SevenNet-0+D3(BJ) (machine-learned potential) gives a nanosheet of MoWP2Br2 (remark: doubtful: the cell and its end members may not have kept one structure) an energy of mixing from MoPBr and WPBr as such sheets of 0.288 meV/atom.